Calculated properties

Formula, Space group, System, Method, Calculated widest gap near the Fermi level [eV], Calculated gap between filled and empty levels [eV]
ordered Hg₀.₅Zn₀.₅Se, "P-4m2, No. 115", "Cl incorporated on the Se sublattice, 1 out of 16", r2SCAN+D4, 0.360, 0.000